DFT results

Calculations on a substrate-free ZrO2 film 8 cation layers thick, cut parallel to the (101) plane of the tetragonal P42/nmc crystal (orientation given for a 3.6 × 3.6 × 5.2 Å bulk cell, uncapped film at its equilibrium in-plane lattice constants, areas referred to the as-cut film) with PBEsol on r2SCAN+rVV10 geometries (remark: not checked against measurements) yield a surface energy γ (mean of both faces) of 1.07 J/m2, an E − E(bulk monoclinic P21/c) of 268.8 meV per cation, an energy of the parent bulk crystal relative to the bulk monoclinic (P21/c) phase of 78.7 meV per cation and a magnitude of the vacuum potential step across the slab of 0.01 eV.
Calculations on an In atom (bonded to 6 O; 2.95 Å from the defect) at interstitial H (charge +1; as a hydroxyl; nearest metals In at 2.5 Å, In at 2.6 Å, In at 2.9 Å, In at 3.1 Å and In at 3.3 Å) in In2O3 in the amorphous state with r2SCAN (remark: such values missed their lab check, which had only other elements; a learned potential made the glass; the structure isn't a minimum in HSE06) yield a C_Q(¹¹⁵In) of -141 MHz and a η (EFG) of 0.33.